Simulation summary

## Pm-3m PdCu3(110)/Fm-3m Na2Te(110) stack, coincidence cell 2
r2SCAN+rVV10 with HSE06 band edges results
remark: this method failed a lab check: a barrier's change between two metals on one substrate
electron barrier: 1.08 eV
hole barrier: 1.64 eV

## Fm-3m PrH2(111)/P6_3mc AlN(10-10) stack
r2SCAN+rVV10 with HSE06 band edges results
remark: this method failed a lab check: a barrier's change between two metals on one substrate; 4f levels left out
electron barrier: 2.41 eV
hole barrier: 3.23 eV

## I4/mmm In(101)/P-3m1 HfS2(0001) stack
r2SCAN+rVV10 with HSE06 band edges results
remark: this method failed a lab check: a barrier's change between two metals on one substrate
electron barrier: 0.249 eV
hole barrier: 1.60 eV

## P-3m1 Ta2C(0001) on P-3m1 MgO2H2(0001), fit 2
r2SCAN+rVV10 with HSE06 band edges results
remark: this method failed a lab check: a barrier's change between two metals on one substrate
electron barrier: 2.68 eV
hole barrier: 3.87 eV

## Fm-3m Au(110)/Pnma Sb2Se3(100) stack
r2SCAN+rVV10 with HSE06 band edges results
remark: this method failed a lab check: a barrier's change between two metals on one substrate
electron barrier: 0.388 eV
hole barrier: 0.953 eV

## P21/c MoO2(100) on P3121 GeO2(10-10)
r2SCAN+rVV10 with HSE06 band edges results
remark: this method failed a lab check: a barrier's change between two metals on one substrate
electron barrier: 0.872 eV
hole barrier: 4.56 eV

## Pnma PtSi(011)/Fm-3m LiF(100) stack
r2SCAN+rVV10 with HSE06 band edges results
remark: this method failed a lab check: a barrier's change between two metals on one substrate
electron barrier: 5.19 eV
hole barrier: 6.66 eV

## Im-3m Na(110)/F-43m GaSb(110) stack
r2SCAN+rVV10 with HSE06 band edges results
remark: this method failed a lab check: a barrier's change between two metals on one substrate
electron barrier: 0.612 eV
hole barrier: 0.00192 eV